Calculated properties

At the LAK with a full core hole on r2SCAN geometries level, the mean spectrum of 56 random O atoms in amorphous multicomponent oxide with In, Ga and Zn cations in a mole ratio of 4:1:1 (defect-free, 1 eV broadening, energy scale calibrated to ZnO's measured peak) (remark: such values missed their lab check; a learned potential made the glass) shows an onset energy of the oxygen K-edge NEXAFS spectrum at the 0.25 Mb level of 531.66 eV, an O K-edge XAS centroid (528–548 eV) of 538.31 eV and an O K-edge absorption peak energy (single peak) of 533.8 eV.
According to PBE0-D3(BJ)/SMD//B3LYP-D4, the Ti–N bond-breaking step in wet etching of surface-oxidized titanium nitride by aqueous H2O2 (Ti(OH)3-NH2 cluster, no O–O scission) (3 further explicit waters, etchant at 1 mol/L, a path on which the metal first binds the new group) (remark: this method missed its lab check; no saddle was found, so a constrained structure stands in for it; includes the metal's uptake of water; the metal may hold too few waters) has a ΔG_TS1 relative to the sum of the isolated reactants (Ti–O bond making, T = 25 °C) of 0.3 kJ/mol.
At the HSE06-D3(BJ)//r2SCAN+rVV10 level, the ligand transfer F* + Al(C2H5)3 → C2H5* + AlF(C2H5)2, which hands C2H5 to a top Hf atom (originally bonded to 6 F) on amorphous HfF4 (a-HfF4) (1.39 nm² cell) (remark: not checked against measurements; one site of one small amorphous model) shows an energy of the most stable bound state found, relative to the separated reactants of -1.86 eV and a reaction energy from the most stable bound state found to the separated products of 2.00 eV.
At the r²SCAN level, an O atom (bonded to 1 In and 3 Zn; 2.43 Å from the defect) at an O vacancy (charge +2; the missing O was bonded to 1 Ga and 2 Zn; nearest metals Zn at 2.1 Å, Zn at 2.3 Å, Ga at 2.9 Å, Zn at 3.1 Å and Zn at 3.2 Å) in amorphous multicomponent oxide with In, Ga and Zn cations in a mole ratio of 1:1:4 (remark: such values missed their lab check; a learned potential made the glass) shows a ¹⁷O QCC (C_Q) of 2.61 MHz and a quadrupole asymmetry parameter η of 0.68.
At the HSE06 level, an As dangling bond (backed by two Ga and one In) with added OH near the interface of Al2O3 on In0.5Ga0.5As(110) (1.0 Å into the In0.5Ga0.5As from interface 2, the lower (110) face of In0.5Ga0.5As against Al2O3) (remark: one site in one model; the passivant also bonds to other atoms) shows a net spin magnetic moment in charge state -1 of 1 μ_B and a Hirshfeld spin population of the most spin-polarized atom, Ga, charge state -1 of 0.39 μ_B.
At the HSE06 level, an Al–B defect pair (AlSi–BSi) in orthorhombic N2OSi2 [Cmc21, No. 36] (charge +1, spin 3/2, about C1 symmetry, nucleus: N with 1 B at 1.66 Å and 2 Si at 1.81 to 1.82 Å, 2.58 Å from the atom with the most spin) shows a p-projected spin magnetization within the atom's PAW sphere of 0.514 electrons.
According to ωB97M-V//ωB97X-D3(BJ), the product complex (PC) for Ni(CH2CHCH2)2 + CH3SH → Ni(CH2CHCH2)(CH3S) + CH3CHCH2 (protolysis, gas phase) (singlet) (remark: not checked against measurements) has a H − H(separated reactants) at 298 K of -66.9 kJ/mol.
At the RPBE//rev-vdW-DF2 level, the reaction Ru(acac)2(CO)2* → Ru(acac)2(CO)* + CO* on Ru(0001) precovered with 4.4 C2H5 per nm² (1.59 nm² cell, acac: acetylacetonate) (remark: the layer rearranges into a higher form than its reference, and a lower one may exist; the search may have missed a lower arrangement of the layer; any barrier to entering the layer is left out) shows a transition-state energy referenced to the vapor-phase reactant of 3.83 eV.
According to r2SCAN ΔSCF, a random atom in amorphous In-Ga oxide (In:Ga = 2:1) (defect-free) (remark: not checked against measurements; a learned potential made the glass) has a Ga 2p XPS binding-energy shift from the element's mean in the defect-free film (16-site average) of 0.01 eV, a minimum ΔEB(Ga 2p) over 16 sites, referenced to the mean for Ga in the defect-free film of -0.67 eV, a Ga 2p binding energy minus its mean over Ga atoms in the defect-free film, highest of 16 sites of 0.47 eV, a 1σ scatter in ΔEB(Ga 2p) over 16 sites of 0.28 eV, a Ga 2p BE shift vs. the defect-free film's Ga mean (average of the 7 sites with 4 O as bonded neighbors) of 0.08 eV and a Ga 2p BE shift vs. the defect-free film's Ga mean (average of the 8 sites with 5 O as bonded neighbors) of 0.04 eV.
At the PBEsol on r2SCAN+rVV10 geometries level, an isolated slab with 6 metal-atom layers built from bulk P21/c HfO2 in the (-111) orientation (with 2 H2O taken up on each face, doped with 1 La for Hf and 1 interstitial H per 44 Å² cell, dopants in the second cation layer) (remark: not checked against measurements) shows a ΔE_sol (host + hexagonal La2O3 + H2O → doped host + monoclinic HfO2) of 0.800 eV per La.
At the r2SCAN with half a core hole level, an O atom (neighbours Zn at 1.83 Å (which has 4 O), Zn at 1.86 Å (4 O), Zn at 1.91 Å (4 O); 2.74 Å from the defect) at an O vacancy (charge +2; the missing O was bonded to 1 Ga and 2 Zn; nearest metals Ga at 2.4 Å, Zn at 2.7 Å, Zn at 2.7 Å, Zn at 2.7 Å and Zn at 2.8 Å) in amorphous ternary oxide containing gallium and zinc in a mole ratio of 1 to 5 (1 eV broadening, energy scale calibrated to ZnO's measured peak) (remark: not checked against measurements; a learned potential made the glass) shows an O K-edge XAS peak cross-section (1st of 3 peaks) of 1.23 Mb, a maximum cross-section σ_max of O K-edge absorption peak 2 of 3 of 0.50 Mb and a maximum cross-section of the 3rd of 3 peaks in the O K-edge absorption spectrum of 0.54 Mb.
According to PBEsol on HSE06 geometries, a Mg–vacancy defect pair (MgC–VC) in diamond (C) (charge -3, spin 1/2, about Ci symmetry, nucleus: Mg with 6 C at 2.05 to 2.07 Å, part of the defect, 2.06 Å from the atom with the most spin) (remark: not a gapped ground state in this method; the isotropic part lacks core polarization) has a ²⁵Mg isotropic hyperfine coupling constant of 4.14 MHz and an anisotropic ²⁵Mg hyperfine coupling constant b (A∥ = a + 2b) of -0.17 MHz.
According to PBEsol, a single Re adatom on bare ZrN(100) (unreacted with the surface) (remark: the same calculation in r2SCAN+rVV10 missed its lab check) has an adsorption energy relative to the isolated gas-phase atom (positive = exothermic) of 4.82 eV.
According to HSE06, a Ga dangling bond (backed by three As) near the interface of HfO2 on GaAs(110) (1.0 Å into the GaAs from interface 1, the upper (110) face of GaAs against HfO2, total charge +1, reaction: Ga-H → bare Ga + H in a nearby bond) (remark: one path at one site in one model; the bonds that change differ from those named; not checked against measurements) has a transition-state energy relative to the neutral passivated site and a hole at the GaAs valence-band maximum of 1.26 eV and a final-state energy vs. neutral passivated site plus a hole at EV of GaAs of 0.98 eV.
According to r²SCAN, an O atom (bonded to 1 Ga and 3 Zn; 3.13 Å from the defect) at an O vacancy holding one H (charge -1; as H on metal; the missing O was bonded to 1 Ga and 2 Zn; nearest metals Zn at 1.3 Å, Zn at 2.0 Å, Ga at 2.7 Å, Ga at 3.2 Å and Ga at 3.4 Å) in amorphous ternary oxide containing gallium and zinc in a mole ratio of 1 to 2 (remark: not checked against measurements; a learned potential made the glass; metals trap two of the electrons, and in HSE06 such forms are almost never as stable as charge +1; without the cell's charged background, about 0.2 eV higher per unit of positive charge; with the core hole its sign may differ) has an initial-state O 1s binding energy relative to the average for oxygen in the defect-free film of 0.47 eV and an initial-state O 1s core-level shift (CLS) from the same atom's binding energy in the pristine structure of -0.01 eV.
At the PBEsol on HSE06 geometries level, a N–Sc defect pair (NO–ScZr) in monoclinic O2Zr [P21/c, No. 14] (charge -1, spin 1/2, on the O site with 4 Zr at a mean 2.21 Å, about C1 symmetry, nucleus: O with 4 Zr at 2.14 to 2.32 Å, 2.63 Å from the atom with the most spin) (remark: this charge is never the stable one) shows an isotropic hyperfine interaction with the oxygen-17 nucleus of -9.27 MHz, an electron–nuclear dipolar coupling constant T for ¹⁷O (A∥ = A_iso + 2T) of -5.46 MHz, a CQ(¹⁷O) of -0.72 MHz and a ∫(ρ↑ − ρ↓) dV over the atom's Voronoi cell of 0.034 electrons.
At the r²SCAN level, an O atom (bonded to 2 In and 2 Ga; to 1 In and 2 Ga without the defect; 2.43 Å from the defect) at an O vacancy holding one H (charge -1; as H on metal; the missing O was bonded to 1 In, 1 Ga and 2 Zn; nearest metals Ga at 1.8 Å, Zn at 1.8 Å, In at 2.4 Å, Zn at 2.4 Å and Ga at 2.6 Å) in amorphous In-Ga-Zn oxide (In:Ga:Zn = 3:2:1) (remark: not checked against measurements; a learned potential made the glass; it may ionize in a larger cell; metals trap two of the electrons, and in HSE06 such forms are almost never as stable as charge +1; without the cell's charged background, about 0.2 eV higher per unit of positive charge; with the core hole its sign may differ) shows an initial-state O 1s binding energy relative to the average for oxygen in the defect-free film of -0.15 eV and an initial-state O 1s core-level shift (CLS) from the same atom's binding energy in the pristine structure of -0.24 eV.
According to LDA on r2SCAN+rVV10 geometries, an isolated slab with 8 metal-atom layers built from bulk P21/c Hf0.5Zr0.5O2 in the (110) orientation (Hf and Zr in alternate planes, with 3 HCl taken up on each face per 38 Å² cell) (remark: not checked against measurements; sensitive to the arrangement of H) has an unsigned vacuum potential jump ΔV_vac between opposite faces of 0.12 eV.
According to r2SCAN + T-matrix and Boltzmann transport, Pt incorporated on the Ga sublattice (PtGa) in rhombohedral GaInO4Zn [R3m, No. 160] (ordered model, charge -1, Pt relaxed off the site, no free-carrier scattering, 1e20 defects/cm³) (remark: this method missed its lab check on dopants that give free carriers; the defect's scattering is probably a little low; the real, disordered material conducts heat much less well) has a mode-averaged phonon-defect scattering rate at 0.5 THz with only the interatomic force constants (IFCs) perturbed of 0.035 ns⁻¹, a mode-averaged phonon-defect scattering rate at 1 THz with only the interatomic force constants (IFCs) perturbed of 0.63 ns⁻¹, a mode-averaged phonon-defect scattering rate at 1.5 THz with only the interatomic force constants (IFCs) perturbed of 3.9 ns⁻¹, a mode-averaged phonon-defect scattering rate at 2 THz with only the interatomic force constants (IFCs) perturbed of 20 ns⁻¹, a mode-averaged phonon-defect scattering rate at 3 THz with only the interatomic force constants (IFCs) perturbed of 60 ns⁻¹ and a mode-averaged phonon-defect scattering rate at 4 THz with only the interatomic force constants (IFCs) perturbed of 56 ns⁻¹.
According to optB86b-vdW, a H-WTe2 monolayer on polar monolayer Ga2S3 with the α-In2Se3 structure (1×1 on 1×1 cells, the polar layer strained to fit, the polar layer's dipole away from H-WTe2, which lies on its sixfold side) (remark: not checked against measurements; rough, as the gap is nearly or fully closed) has an electrostatic potential difference (top vacuum minus bottom vacuum) of -1.196 V.
According to LAK with a full core hole on r2SCAN geometries, an O atom (neighbours Ga at 1.83 Å (which has 5 O), Ga at 1.88 Å (5 O), Zn at 1.91 Å (4 O)) in amorphous Ga-Zn oxide (Ga:Zn = 2:1) (defect-free, quenched sample 7, 1 eV broadening, energy scale calibrated to ZnO's measured peak) (remark: not checked against measurements; a learned potential made the glass) has an O K-edge XAS peak cross-section (1st of 2 peaks) of 1.24 Mb and a maximum cross-section σ_max of O K-edge absorption peak 2 of 2 of 0.57 Mb.
According to HISS, interstitial H in amorphous In-W oxide (In:W = 14:1) (mean over sites) (remark: a learned potential made the glass; not checked against measurements) has a lowest single-hop barrier for proton transfer to another O, charge +1 of 0.62 eV.
According to PBEsol, randomly placed W atoms on Ti sites in TiSi2 [Fddd] (2.9 per 100 lattice sites, or 9% of the Ti sites) has a D_calc of 4.67 g/cm^3 and a ΔV/V0 vs. the defect-free crystal with equal site count (uncertainty ≥ 0.5 percentage points) of -0.4 %.
At the PBEsol level, polar orthorhombic ZrO2 doped with 3.12% Sr (cation-site basis) with both compensating (1.56%) and uncompensated (1.56%) vacancies on the O sites (stress-free, one quasi-random Zr31SrO62 cell) (remark: not checked against measurements) shows a Hill bulk modulus, BH of 196 GPa and an isotropic aggregate shear modulus, (GV + GR)/2 of 94 GPa.